DFT results

formula; space group; system; functional; remark; result
NiAlIn; F-43m, #216; -; BLYP; doubtful; density of states N(E) averaged over approximately EF ± 0.4 eV 0.437 states/eV per atom
ordered MgScMo0.5W0.5O4; C2/m, #12; +0.75% strain applied along the [010] axis; DFT-HSE06; not the ground state; magnetic moment 0.00 Bohr magnetons per atom